monoclinic HfO2 (P21/c), N–C defect pair (N_O–C_O), charge 0, spin 1/2, on the O site with 4 Hf at a mean 2.20 Å and the O site with 3 Hf at a mean 2.08 Å, about C1 symmetry, nucleus: Hf with 6 O at 2.02 to 2.36 Å and 1 C at 2.31 Å, 2.31 Å from the atom with the most spin by DFT-HSE06 (remark: this charge is never the stable one; the isotropic part lacks core polarization) => principal ¹⁷⁷Hf hyperfine value (smallest in size) -22.7 MHz, principal ¹⁷⁷Hf hyperfine value (middle in size) -28.0 MHz, principal ¹⁷⁷Hf hyperfine value (largest in size) -28.7 MHz
ordered Hf0.5Zr0.5O2 (Pc), vacancy–C defect pair (V_O–C_O), polar orthorhombic phase, Hf and Zr in alternate (001) planes, charge -1, spin 1/2, on the O site with 1 Hf and 2 Zr at a mean 2.11 Å and the O site with 2 Hf and 2 Zr at a mean 2.19 Å, about C1 symmetry, nucleus: Hf with 5 O at 2.08 to 2.21 Å and 1 C at 2.12 Å, 3.93 Å from the atom with the most spin by DFT-HSE06 (remark: this charge is never the stable one; the isotropic part lacks core polarization) => principal ¹⁷⁷Hf hyperfine value (smallest in size) 16.6 MHz, principal ¹⁷⁷Hf hyperfine value (middle in size) 19.4 MHz, principal ¹⁷⁷Hf hyperfine value (largest in size) 34.8 MHz